{"compound": "cubic ordered In0.25Al0.75As", "space_group": "P-43m", "system": "K substituting for In (K_In), ordered structure, atoms exchanged with the bulk elements", "method": "r²SCAN with HSE06 band edges", "remark": "not checked against measurements", "defect formation enthalpy with the Fermi energy at midgap [eV]": 2.91, "stable charge state q at midgap EF [e]": -1}
{"compound": "Aurivillius-phase Ta2Bi2SrO9", "space_group": "Cmc21", "system": "N interstitial defect (N_i), using elemental reference phases for the atomic chemical potentials", "method": "rev-vdW-DF2 with HSE06 band edges", "remark": "a lower state may be missing; not checked against measurements", "defect formation enthalpy with the Fermi energy at midgap [eV]": 2.53, "stable charge state q at midgap EF [e]": 3}